DFT results

KAgH2 (I-42d) by HSE06 => calculated energy gap 3.2 eV
Ga2Zn3Ca3 (Cmcm) by r2SCAN => imaginary dielectric function ε2 (interband only) at 3 eV 8.4, imaginary dielectric function ε2 (interband only) at 5 eV 4.6
YbO2H2Cl (P21/m) by r²SCAN+rVV10 => E_above_hull 0.0 meV per atom, E_coh 4.48 eV/atom, mass density 5.94 g/cc, formation energy per atom including spin-orbit coupling -2.178 eV/atom
Cu2C3S3 (P-1) by r2SCAN => per-atom electron population of the occupied Cu(3d) states 9.7, centre of gravity of the occupied Cu 3d states with respect to the Fermi energy -2.68 eV, per-atom electron population of the occupied C(2p) states 3.0, per-atom electron population of the occupied S(3p) states 4.4, centre of gravity of the occupied S 3p states with respect to the Fermi energy -4.34 eV
ZnRh5La2B2 (P4/mbm) by r2SCAN => per-atom electron population of the occupied La(5d) states 2.3, centre of gravity of the occupied La 5d states with respect to the Fermi energy -3.39 eV, per-atom electron population of the occupied La(4f) states 0.3, centre of gravity of the occupied La 4f states with respect to the Fermi energy -2.40 eV, per-atom electron population of the occupied Rh(4d) states 8.3, centre of gravity of the occupied Rh 4d states with respect to the Fermi energy -2.74 eV
K2O2Cl (I4/mmm) by r2SCAN => average electron effective mass 8.70 m0
CdFeS2O8 (C2/m) by r²SCAN+U shifted to the HSE06 gap => zero-frequency electronic refractive index 1.70, electronic dielectric constant 2.90, real part of the complex refractive index at 589 nm 1.72, double refraction at long wavelengths 0.027, birefringence at a wavelength of 589 nm 0.028, constringence 57
Cr3NbP6O24 (R3) by r²SCAN+U => volume per atom 13 Å³ per atom